Simulation summary

| formula | space group | method | result | expt. |
|---|---|---|---|---|
| SmPd5Zn2 | I4/mmm | r²SCAN | density 10.60 g/cm³; energy above competing phases 15 meV/atom; states at Fermi level 0.31 per eV per atom | - |
| 3R-calcium disilicide | - | r²SCAN | density 2.38 g/cm³; energy above competing phases -16 meV/atom; cohesive energy 4.24 eV/atom; states at Fermi level 0.22 per eV per atom | CaSi2 (C12, R-3m): density = 2.5 g/cm³ |
| ScW3Re | R3m | r²SCAN | density 16.04 g/cm³; cohesive energy 7.10 eV/atom; states at Fermi level 0.41 per eV per atom | - |
| TiNb2C3 | P-3m1 | r²SCAN | density 6.85 g/cm³; energy above competing phases 10 meV/atom; cohesive energy 7.50 eV/atom; states at Fermi level 0.31 per eV per atom | - |
| Sc6Ni18Ge11 | Immm | r²SCAN | density 7.67 g/cm³; energy above competing phases -8 meV/atom; cohesive energy 4.88 eV/atom; states at Fermi level 0.45 per eV per atom | - |
| Sr3CaB8O16 | Pba2 | r²SCAN | density 3.21 g/cm³; energy above competing phases 10 meV/atom; cohesive energy 6.54 eV/atom | - |
| Ni2NbAl | Fm-3m | r²SCAN | density 7.50 g/cm³; energy above competing phases 23 meV/atom; cohesive energy 5.27 eV/atom; states at Fermi level 0.55 per eV per atom | - |
| Sc4TiN5 | I4/m | PBEsol | density 4.63 g/cm³; energy above competing phases 7 meV/atom; states at Fermi level 0.17 per eV per atom | - |
| LiCuO2 | C2/m | r2SCAN+U+rVV10 | density 4.68 g/cm³; energy above competing phases 21 meV/atom | - |
| MgAg7 | Fm-3m | r²SCAN | density 9.31 g/cm³; energy above competing phases 14 meV/atom; cohesive energy 2.78 eV/atom; states at Fermi level 0.30 per eV per atom | - |
| Ni3CuSi4 | Pm | r²SCAN | density 5.96 g/cm³; energy above competing phases 75 meV/atom; cohesive energy 4.87 eV/atom; states at Fermi level 0.29 per eV per atom | - |
| TaV3O6 | R3 | r2SCAN+U+rVV10 | density 6.65 g/cm³; energy above competing phases -16 meV/atom | - |
| NbTcB2 | Amm2 | r²SCAN | density 8.36 g/cm³; energy above competing phases 51 meV/atom; cohesive energy 6.84 eV/atom; states at Fermi level 0.45 per eV per atom | - |
| Ru2B | Pnnm | HSE06 | density 10.20 g/cm³ | - |
| K2Mg3Te4 | Pm | r2SCAN+rVV10 | density 3.57 g/cm³; energy above competing phases 6 meV/atom; cohesive energy 3.07 eV/atom | - |
| rock-salt RbH | Fm-3m | r²SCAN | density 2.65 g/cm³; energy above competing phases -79 meV/atom; cohesive energy 1.80 eV/atom | density = 2.59 g/cm³ (rock salt, X-ray density), cohesive energy = 1.82 eV per atom |